Simulation summary

PBEsol, harmonic predicts that SrHf(BO3)2 (R-3) (element: Sr) has a root-mean-square displacement of Sr along one axis at 298 K by PBEsol of 0.096 Å.